PBEsol run on ordered Ba0.375Sr0.625TiO3 (P4/mmm), (110) in-plane biaxial strain of +3% (remark: doubtful: the cell may not be fully relaxed) finished: energy relative to the unstrained cell = 23.03 meV/atom, mean in-plane stress, positive in tension = 9.953 GPa